Computed values

* Fe₁₄CoPt [Pm-3m], neutral vacancy on the Fe sublattice (site 1 of 3), pure-element reservoirs, 32-atom supercell: DFT (PBEsol) E_f 2.20 eV
* Ti2Pt2Cu2InAl [P-4m2], neutral Cu vacancy, 32-atom cell, from the pure elements: HSE06 hybrid DFT (remark: doubtful: it includes the strain energy of another functional's geometry) E_f 0.28 eV
* Ti₄RhBi₂ [C2/c], neutral Bi-on-Rh antisite defect, pure-element reservoirs, 28-atom supercell: HSE06 hybrid DFT (remark: doubtful: it includes the strain energy of another functional's geometry) E_f 2.99 eV
* HgZn₇S₆Se₂ [P3m1], neutral vacancy on the Zn sublattice (site 6 of 7), pure-element reservoirs, 48-atom supercell: SevenNet-0 (machine-learned potential) E_f 2.58 eV
* Sr3Pt8Zn [Cm], neutral Sr vacancy (next to 12 Pt and 4 Sr), 36-atom cell, from the pure elements: PET-OMat-S (machine-learned potential) E_f 2.63 eV
* Ni2AgTe3 [P-3m1], neutral Ni interstitial, 36-atom cell, from the pure elements: HSE06 hybrid DFT (remark: doubtful: it includes the strain energy of another functional's geometry) E_f 0.27 eV
* YScN₂ [R3m], neutral vacancy on the Sc sublattice (site 2 of 4), pure-element reservoirs, 48-atom supercell: DFT-LDA (remark: doubtful: it includes the strain energy of another functional's geometry) E_f 9.84 eV
* vanadium metal [Pm-3n], neutral O interstitial, pure-element reservoirs, 32-atom supercell: optPBE-vdW (remark: doubtful: it includes the strain energy of another functional's geometry) E_f -3.82 eV